Simulation summary

formula & symmetry & functional & Ta orbital moment for magnetization along the b axis [μB] & Fe orbital moment for magnetization along the b axis [μB] & orbital contribution to the Ta magnetic moment with spins oriented along [1 0 0.35] [μB] & orbital contribution to the Fe magnetic moment with spins oriented along [1 0 0.35] [μB] \\
\hline
Ti4TaFe & C2/m & r²SCAN+SOC & 0.002 & 0.019 & 0.002 & 0.022 \\